| compound | space group | system | functional | ²⁷Al nuclear quadrupole coupling constant (NQCC) [MHz] | ∫(ρ↑ − ρ↓) dV over the atom's Voronoi cell [electrons] |
|---|---|---|---|---|---|
| wurtzite AlN | P63mc | Pd_Al defect, charge -2, spin 1/2, about Cs symmetry, nucleus: Al with 4 N at 1.89 Å, 5.04 Å from the atom with the most spin | r²SCAN on HSE06 geometries | 0.19 | 0.005 |